Computed values

1. an extra Rh atom in amorphous Ta3N5, charge -1, Fermi level at mid-gap, mean over cells' lowest sites: PBEsol on r²SCAN geometries (remark: not checked against measurements; a learned potential made the glass; charge or spin leaves the guest in some cells) solution energy with respect to elemental bulk Rh 0.36 eV, E_sol vs. isolated Rh atom -6.31 eV
2. W (Im-3m), ordered alloy with Ag on 1 of 16 W sites, neutral W15Ag cell of symmetry Pm-3m, in tension along [100], other stresses relaxed: r2SCAN meta-GGA interatomic distance for the most elongated W–W neighbor pair under 0% tensile strain 3.206 Å, interatomic distance for the most elongated W–W neighbor pair under 1% tensile strain 3.242 Å, interatomic distance for the most elongated W–W neighbor pair under 2.5% tensile strain 3.297 Å, interatomic distance for the most elongated W–W neighbor pair under 5% tensile strain 3.391 Å, interatomic distance for the most elongated W–W neighbor pair under 7.5% tensile strain 3.486 Å, interatomic distance for the most elongated W–W neighbor pair under 10% tensile strain 3.583 Å
3. reaction Ru(cymene)(tmm)* → Ru(CH2C(CH)CH2)(cymene)* + H* on Ru(0001) precovered with 1.9 tmm per nm², 1.59 nm² cell, cymene: p-cymene, tmm: trimethylenemethane: RPBE//rev-vdW-DF2 (remark: the barrier may be too low, as DFT didn't follow the whole path; the reactant is unbound in this method, so this means little) activation energy from the adsorbed reactant 1.75 eV
4. aminated m-HfO2(001) surface with bridging NH2 and bridging OH coverages of 3.8 and 3.8 nm⁻², respectively, Mo atom (bonded to 2 O and 2 Cl, and to O of the surface) of intact adsorbed MoO2Cl2, surface coverage 0.95 nm⁻²: r²SCAN ΔSCF on r²SCAN+rVV10 geometries (remark: not checked against measurements; the surface is metastable, as it has a lower form; less sure, as electrons probably drifted into a level that the hole pulls down; less sure for a transition metal in a compound) Mo 3d5/2 core-level shift (CLS) referenced to Mo with 2 O and 2 Cl neighbors in the free MoO2Cl2 molecule -2.74 eV, final-state contribution to the Mo 3d5/2 core-level shift relative to Mo bonded to 2 O and 2 Cl in gas-phase MoO2Cl2 -1.64 eV
5. HfZrO4 (hafnium zirconate) (Pc), Si_Hf–W_Hf pair, ordered phase of the alloy, minimum-energy defect configuration at each q: r2SCAN meta-GGA (remark: not checked against measurements) (0/+) donor level above the valence band 3.17 eV, pressure derivative of the (+1/0) level position above the valence-band maximum 14 meV/GPa, ∂(E_CBM − ε(+1/0))/∂P -1 meV/GPa
6. oxygen vacancy near the SiO2/Si(110) interface, distance to interface 1 = 4.3 Å, in a-SiO2, Si coordination number 2: HSE06 hybrid DFT (remark: one site in one model) net spin polarization N↑ − N↓ in charge state +2 0.00 Bohr magnetons, shortest distance between Si atoms on opposite sides of the vacancy, charge state +2 4.80 Å
7. Mo on the Al site at the Σ11 (113)[1-10] symmetric tilt GB in L1_2 Al3Sc, areal solute density 0.9 atoms/nm²: r2SCAN meta-GGA (remark: not checked against measurements) segregation energy at the most favourable site relative to the corresponding bulk Al3Sc site, negative if bound -0.15 eV
8. amorphous SiO2 with 2.1 OSiMe3 and 2.1 OH per nm², surface O atom (bonded to H and Si, and to Mo of the adsorbate; donating an H bond to O; 3.0 Å below the adsorbate-free surface's top heavy atom) beside intact adsorbed MoF6, coverage 0.69 per nm²: r²SCAN+rVV10 (remark: one small patch, and a learned potential made the glass; the surface is metastable, as it has a lower form; at best metastable, as a reacted form is lower) r(O-H) 1.01 Å, r(O-Si) 1.66 Å, bond length between surface O and adsorbate Mo 2.20 Å, H···acceptor distance of the hydrogen bond donated to O 1.60 Å
9. substitutional chlorine impurity at the Σ5 (210)[001] symmetric tilt grain boundary in face-centered cubic copper, GB coverage of one Cl atom per 0.14 nm², uniaxial strain along the GB normal at 0 K with no lateral strain, 30-site bicrystal supercell, shortest dimension 3.6 Å, 12 Å between GBs, zero strain at the solute-free bicrystal length, positive in tension: r2SCAN meta-GGA normal stress under 0% tensile strain -11.5 GPa, normal stress under 3% tensile strain -8.4 GPa, normal stress under 6% tensile strain -5.8 GPa, normal stress under 9% tensile strain -2.9 GPa, normal stress under 12% tensile strain -2.0 GPa, normal stress under 15% tensile strain 1.2 GPa
10. amorphous indium-zinc oxide (1:2 In:Zn), In atom (bonded to 5 O at 2.05 to 2.24 Å), defect-free, melt-quenched sample 4: r2SCAN meta-GGA (remark: such values missed their lab check, which had only other elements; a learned potential made the glass) indium-115 quadrupolar coupling C_Q -132 MHz, EFG asymmetry parameter η 0.71
11. NiAl(110) + 13.0 S/nm² (adsorbed on the bare surface), surface unit cell of 0.92 nm²: r²SCAN+rVV10 (remark: a rebuilt layer, which a real surface needn't reach; r2SCAN+rVV10's magnetism here may be an artefact) number of back bonds broken in the simulation cell 33
12. Ia-3 In2O3 with 9.5×10²⁰ P atoms/cm³ occupying 3.12% of the In positions, periodic supercell, dopant charge state q = 0, site next to 6 O, undoped r2SCAN cell parameters, site point group 2, SOC not included: r2SCAN meta-GGA (remark: the same calculation in HSE06 missed its lab check) computed shift in band-gap energy when the undoped host is given as many electrons, balanced by a uniform positive background charge -0.042 eV, increase in the absorption threshold energy on adding the same number of electrons to the undoped host in jellium 1.684 eV, optical effective mass for the same electron doping modelled by a uniform neutralising background instead of dopants 0.462 m_e, Drude plasma frequency of the pristine host with the same electron concentration and a uniform compensating background 2.39 eV
13. amorphous In-Ga oxide (In:Ga = 1:5), O atom (bonded to 1 In and 2 Ga; 3.93 Å from the defect) at an O vacancy (charge +2; the missing O was bonded to 3 Ga; nearest metals Ga at 2.2 Å, Ga at 2.3 Å, Ga at 2.3 Å, Ga at 3.4 Å and In at 3.4 Å): r2SCAN meta-GGA (remark: such values missed their lab check; a learned potential made the glass) ¹⁷O quadrupole coupling constant (C_Q) 4.76 MHz, EFG asymmetry parameter η 0.40
14. B4 zinc(II) oxide, Re_Zn, charge +2, spin 3/2, about Cs symmetry, nucleus: O with 1 Re at 1.92 Å and 3 Zn at 2.03 to 2.15 Å, 1.92 Å from the atom with the most spin: r²SCAN on HSE06 geometries (remark: in a test radical the isotropic part was over 25% off the all-electron value) ¹⁷O isotropic hyperfine coupling constant -6.30 MHz, electron–nuclear dipolar coupling constant T for ¹⁷O (A∥ = A_iso + 2T) -3.81 MHz
15. N_O near the a-HfO2/a-In3GaZn2O8 interface, 0.5 Å from interface 1 in a-HfO2, coordinated by 2 Hf, 1 In and 1 Zn: HISS (remark: one site in one model; a metastable level in HSE06; includes a wider rearrangement of the stack; the same calculation in HSE06 missed its lab check) trap energy E_T − E_V for the +1/0 transition, with respect to the a-In3GaZn2O8 valence band 2.27 eV
16. amorphous Ga-Zn oxide (Ga:Zn = 5:1), Ga atom (neighbours O at 1.87, 1.92 and 1.93 Å; H at 1.56 Å; nearest metal Ga at 3.04 Å; 1.56 Å from the defect) at an O vacancy with one H 2.9 Å away (charge -1; as H on metal; the missing O was bonded to 3 Ga; the metals nearest to the vacant site are Ga at 1.6 Å, Ga at 1.6 Å, Ga at 2.1 Å, Ga at 3.4 Å and Ga at 3.4 Å): r2SCAN meta-GGA (remark: not checked against measurements; a learned potential made the glass; metals trap two of the electrons; without the cell's charged background, about 0.2 eV higher per unit of positive charge; with the core hole its sign may differ) initial-state ΔBE(Ga 1s) vs. the Ga mean in the defect-free film -0.05 eV, defect-induced initial-state shift in the Ga 1s binding energy of the same atom -0.01 eV
17. adsorbate-free cubic-phase TaN(100) with structural distortion, surface Ta atom (bonded to 5 N, and to C of the adsorbate; 0.6 Å below the adsorbate-free surface's top heavy atom; one of 2 alike) beside intact adsorbed thiophene, surface coverage 0.65 nm⁻²: r²SCAN ΔSCF on r²SCAN+rVV10 geometries (remark: its lab check passed, but had no case like this; the thin slab distorts; the surface is metastable, as it has a lower form; the slab is probably too thin, so it may be 0.4 eV off; its calibration, in a metal, may not carry over) Ta 4f7/2 BE (vs. E_F, one-point calibration to experiment) 23.88 eV
18. clean Ir(111), ordered monolayer of the phosphonic acid C11H26NO3P (R-PO(OH)2 → RPO3H* + ½ H2, R = 11-aminoundecyl), coverage 5.24 molecules nm⁻², 1 per surface cell: BEEF-vdW on rev-vdW-DF2 geometries (remark: not checked against measurements) surface work function prior to functionalisation 5.72 eV
19. perovskite CaTiO3 with 4 Sr for Ca and 4 Zr for Ti in 8 formula units, one quasi-random cell, stress-free, space group P1, pseudocubic axes a ≤ b ≤ c: DFT (PBEsol) (remark: not checked against measurements) unit-cell edge length a 3.929 Å, length of lattice vector b 3.959 Å, unit-cell edge length c 3.999 Å, formula-unit volume 62.21 Å^3
20. aqueous oxidation of the Si-Si bond of SiH(NH2)2-SiH3 (a cluster model of silicon-rich nitride) by H2O2, extra explicit H2O: 3, etchant: 1 mol/L, reaction type: multistep oxidation: PBE0-D3(BJ)/SMD//B3LYP-D4 (remark: this method missed its lab check) Gibbs free energy of association of the separated reactants into the reactant complex at 25 °C 13.2 kJ/mol, ΔG(INT) vs. separated reactants (adduct, 25 °C) -14.6 kJ/mol, Gibbs free energy of TS2 (Si–O formation, Si–Si and O–O cleavage, H transfer) relative to the separated reactants at 25 °C 12.9 kJ/mol, ΔG_PC relative to isolated reactants (T = 25 °C) -544.4 kJ/mol
21. Si0.5Ge0.5(100)(2×1) surface with one chlorine atom bonded to each end of every dimer, F atom (bonded to Si of the surface; F-surface Si 1.63 Å) of reacted F2 (split into 2 × F (on Si)), surface coverage 0.82 nm⁻²: r²SCAN ΔSCF on r²SCAN+rVV10 geometries (remark: not checked against measurements; one random arrangement of the alloy; other products may be lower) F 1s core-level shift (CLS) from F bonded to F in the free F2 molecule -5.21 eV, ΔBE_initial(F 1s) vs F bonded to F in gas-phase F2 -1.51 eV, final-state contribution ΔE_final to the F 1s BE shift from F bonded to a neighboring F in gaseous F2 -3.70 eV
22. SiH3Cl* → SiH2Cl* + H* on Co/Si-terminated CoSi(100) with 1.3 iPr-amd per nm², 1.56 nm² cell, iPr-amd: N,N'-diisopropylacetamidinate: optB88-vdW//rev-vdW-DF2 (remark: not checked against measurements; it may split as it lands) ΔE_rxn (species adsorbed separately) -0.14 eV
23. free-standing (001) slab of monoclinic (P21/c) ZrO2 with 6 cation layers, unpassivated slab, 2×1 in-plane supercell, 1 Mg in place of Zr and 1 missing O per 54 Å², dopants in the second cation plane: PBEsol on r²SCAN+rVV10 geometries (remark: not checked against measurements) Mg incorporation energy from rock salt MgO with monoclinic ZrO2 formed 0.871 eV per Mg, doping-induced shift of the dopant-side vacuum level relative to the far-side vacuum level -0.11 eV
24. a Si vacancy with added 4 H near the interface of SiO2 on Si0.75Ge0.25(001) strained to Si, 3.5 Å into the Si0.75Ge0.25 from interface 1: r2SCAN meta-GGA (remark: one site in one model; a nearby site is lower; a lower state of another sort isn't counted; includes a wider rearrangement of the stack; not checked against measurements) binding energy (positive if bound) relative to 4 separate atoms of interstitial H 8.3 Å into the Si0.75Ge0.25 (Fermi level at the VBM of Si0.75Ge0.25) 7.87 eV, binding energy (positive if bound) relative to 4 separate atoms of interstitial H 8.3 Å into the Si0.75Ge0.25 (Fermi level at mid-gap of Si0.75Ge0.25) 8.66 eV
25. V_As near the Al2O3/As-terminated GaAs(001) interface, 3.6 Å into the GaAs from interface 1, the upper As-terminated (001) face of GaAs against Al2O3, at a site bonded to 4 Ga: HISS (remark: one site in one model; includes a wider rearrangement of the stack; the defect moves or rebonds away from this site; not converged with the cell's size; the same calculation in HSE06 missed its lab check) defect transition level (+1/-1) above E_V of GaAs 0.81 eV
26. initially clean Al(111) with 10.9 F atoms added per nm², recoil ejection of F from the surface, PKA: outermost F with 1 F–Al bond to the surface, E_PKA = 8.906 eV, direction: outward normal, cell: 0.83 nm², temperature: 0 K, one trajectory: r²SCAN molecular dynamics local magnetic moment in the atomic spheres of the F at 5.88 fs 0.00 Bohr magnetons, local magnetic moment in the atomic spheres of the F at 12.74 fs 0.00 Bohr magnetons, local magnetic moment in the atomic spheres of the F at 19.54 fs 0.00 Bohr magnetons, local magnetic moment in the atomic spheres of the F at 29.22 fs 0.43 Bohr magnetons, local magnetic moment in the atomic spheres of the F at 40.29 fs 0.50 Bohr magnetons, local magnetic moment in the atomic spheres of the F at 50.22 fs 0.53 Bohr magnetons
27. Ni3Si (trinickel silicide) (Pm-3m), Mo_Si, rich limits from the elemental reference phases or the onset of spontaneous vacancy formation, neglecting secondary compound phases: r2SCAN meta-GGA (remark: not checked against measurements) Mo impurity formation energy in the Ni-rich limit, referenced to bulk Mo 0.30 eV, Mo impurity formation energy in the Si-rich limit, referenced to bulk Mo 2.04 eV
28. Co_5 cluster supported on bare rutile TiO2(110), most stable cluster geometry obtained, surface reaction not included: DFT (PBEsol) (remark: the same calculation in r2SCAN+rVV10 missed its lab check; includes a change of depth between the clusters; depends on the slab's thickness) E_frag (3 + 2 atoms, fragments adsorbed) 0.90 eV
29. gaseous [AlBr3]2, name: aluminium tribromide dimer: G0W0@ωB97X-D3(BJ)//ωB97X-D3(BJ) (remark: not checked against measurements) E_B of occupied level 8 (numbered from the HOMO, degenerate levels grouped) 14.1 eV, E_B of occupied level 9 (numbered from the HOMO, degenerate levels grouped) 15.8 eV, E_B of occupied level 10 (numbered from the HOMO, degenerate levels grouped) 24.2 eV, E_B of occupied level 11 (numbered from the HOMO, degenerate levels grouped) 25.4 eV, E_B of occupied level 12 (numbered from the HOMO, degenerate levels grouped) 25.9 eV
30. zircon-type hafnium orthosilicate, P_Si, in the q = -1 charge state: r2SCAN meta-GGA (remark: such values missed their lab check; the frozen core may make Si's shifts 10 to 20% too large) initial-state Si 2p core-level shift ΔE_B with respect to the perfect crystal for the atom at 2.9 Å from the defect centre -0.28 eV
31. bulk InF3 (R-3c), etch reaction InF3(s) + 2 PEt3(g) → InF3(PEt3)2(g): HSE06-D3(BJ)//r²SCAN+rVV10 (remark: only r2SCAN+rVV10 has a lab check's verdict) overall reaction energy, normalised to the number of atoms removed 0.30 eV
32. a-In–Ga–Zn–O with cation ratio In:Ga:Zn = 2:1:3, Zn atom (bonded to 4 O; 3.55 Å from the defect) at an O vacancy with one H 3.6 Å away (charge -1; as H on metal; the missing O was bonded to 1 In, 2 Ga and 1 Zn; the metals nearest to the vacant site are Ga at 1.3 Å, In at 1.7 Å, Zn at 2.7 Å, Ga at 3.1 Å and Zn at 3.3 Å): HSE06 on r²SCAN geometries (remark: such values missed their lab check; a learned potential made the glass; metals trap two of the electrons, and in HSE06 such forms are almost never as stable as charge +1; the sign means little, as η is near 1) nuclear quadrupole coupling constant C_Q of ⁶⁷Zn 12.8 MHz